DFT results

Calculations on a neutral Pb antisite on the Se site (Pb_{Se}) (site 6 of 6) in Sn₂Pb₃MgSe₆ in P3m1, #156 (cell size N_atoms = 36) with r2SCAN (remark: doubtful: the moment doesn't fit the electron count, so bands are partly filled on this k-mesh) yield a calculated occupied-unoccupied gap of 0.000 eV.

Calculations on a neutral Si vacancy (site 6 of 6) in SiSn in Pmm2 (24-atom cell) with HSE06 yield a calculated occupied-unoccupied gap of 0.000 eV.

With LDA, we obtain for vanadium at the As position (3-fold site) in diarsenic triselenide in C2/m, #12 (1 in every 12 substituted) a calculated occupied-unoccupied gap of 0.000 eV.

Calculations on P at the C position (P_{C}) (next to 1 H) in ZnC₄H₂O₄ in C2/c, #15 (dopant: P, 12.5%) with GW (G₀W₀@r2SCAN) yield a calculated occupied-unoccupied gap of 3.393 eV.

Calculations on Br at the Se position (Br_{Se}) (site 4 of 6) in Zr₃HfSe₆Te₂ in Cm, #8 (1 in every 24 substituted) with r2SCAN+D3(BJ) yield a calculated occupied-unoccupied gap of 0.000 eV.

With DD-RSH-CAM, we obtain for the neutral F interstitial (Fᵢ) in RhSrO₆I in P312, #149 (cell size N_atoms = 27) a calculated occupied-unoccupied gap of 2.273 eV, a net μ_spin per cell of 1 μB and a largest local spin magnetic moment μ_spin of 0.530 μB.

Calculations on S substituting for Se (site 3 of 4) in MgPb2Se3 in P-3m1 (1 in 18) with SOGGA yield a calculated occupied-unoccupied gap of 0.145 eV.

Calculations on Se at the Br position (Se_{Br}) in TiTlCs₂Br₆ in I4/mmm, #139 (1 in every 18 substituted) with r2SCAN yield a calculated occupied-unoccupied gap of 0.000 eV.

Calculations on Al at the Zn position (Al_{Zn}) in ZnCs₂P₂Se₆ in P-1, #2 (1 in every 4 substituted) with DD-RSH-CAM yield a calculated occupied-unoccupied gap of 1.763 eV, a net μ_spin per cell of 1 μB and a largest local spin magnetic moment μ_spin of 0.250 μB.

Calculations on a neutral vacant Hg site (Va_{Hg}) (site 1 of 3) in Zn₂Hg₃Se₅ in Cm, #8 (cell size N_atoms = 30) with MS0 yield a calculated occupied-unoccupied gap of 0.000 eV.

With PBEsol, we obtain for wurtzstannite copper zinc tin sulphide a calculated occupied-unoccupied gap of 0.038 eV.

With HSE06, we obtain for a neutral vacant Na site (Va_{Na}) (14-fold site) in Co₂Na₅S₄Br in I4mm, #107 (cell size N_atoms = 36) a calculated occupied-unoccupied gap of 1.637 eV, a net μ_spin per cell of 1 μB and a largest local spin magnetic moment μ_spin of 2.682 μB.